Computed values

According to dielectric-dependent r2SCAN hybrid on r2SCAN geometries, titanium replacing carbon at the Shockley partial of 30° character in C [Fd-3m, No. 227] (Burgers vector 1/6⟨112⟩, line along ⟨110⟩, glide plane (111), core structure: glide set, with its core atoms paired along the line, one defect per 10.1 Å of line) (remark: the same calculation in r2SCAN missed its lab check in Si) has a dislocation binding energy of the defect with charge 0, positive if attractive of 3.96 eV.